Simulation summary

| Formula | Space group | Case | Functional | Result |
|---|---|---|---|---|
| Sc₂CuAg | Fm3̄m | - | DFT (LDA) | cell volume per atom 17.4 Å³ per atom |
| L10 AuAg | - | (101) surface, 14.4 Å film | DFT-PBE | surface energy γ 0.74 J/m² |